{"formula": "fluorinated w-ZnO(10-10), 11.9 F nm⁻²", "case": "surface Zn atom (bonded to O and 2 F, and to O of the adsorbate; 0.9 Å below the adsorbate-free surface's top heavy atom) beside intact adsorbed MeOH, surface coverage 0.75 nm⁻²", "xc": "PBEsol ΔSCF on r2SCAN+rVV10 geometries", "remark": "its lab check passed, but had no case like this; the surface is metastable, as it has a lower form", "binding energy offset of the zinc 2p3/2 photoemission peak from the substrate's own peak [eV]": -0.02}